1. Y2ScZr3N6 (space group C2/m), (0 1 0) face, film thickness 4.9 Å: HSE06 hybrid DFT WF 2.55 eV
2. Pd2InSb (space group P21/c), (0 0 1) face, film thickness 9.2 Å: r2SCAN meta-GGA WF 4.44 eV
3. Zr2Co2Cu (space group P4/mbm), (1 0 0) face, film thickness 13.2 Å: GGA-PBEsol WF 3.67 eV
4. CaCuP2 (space group Cmcm), (001) surface, 12.8 Å film: GGA-PBEsol (remark: doubtful: the cells may differ in a second way, such as a distortion that only some of them made, so their differences needn't come from the stated change) WF 3.96 eV
5. PtNi2 (space group Cmcm), (0 1 0) face, film thickness 11.0 Å: r2SCAN meta-GGA WF 5.26 eV
6. Au2AgZn4 (space group R-3m), (10-11) face, film thickness 3.7 Å: GGA-PBEsol WF 3.98 eV
7. Co2PtPd (space group P4/mmm), (1 1 0) face, film thickness 9.3 Å: GGA-PBEsol WF 5.04 eV
8. Zr2NbSe6, I-on-Se substitution (next to 1 Nb and 2 Zr) in a sheet, 1 out of 18: GGA-PBEsol (remark: doubtful) WF 4.90 eV
9. TiMoN (space group I41md), (1 1 0) face, film thickness 5.9 Å: GGA-PBEsol WF 3.60 eV
10. YSc4 (space group I4/m), (1 1 0) face, film thickness 5.2 Å: GGA-PBEsol WF 3.05 eV
11. Zr5GaSn2 (space group I4/mcm), (1 0 0) face, film thickness 11.1 Å: GGA-PBEsol WF 4.11 eV
12. Mg2Pt (space group I4/mcm), (1 0 1) face, film thickness 14.7 Å: HSE06 hybrid DFT WF 3.81 eV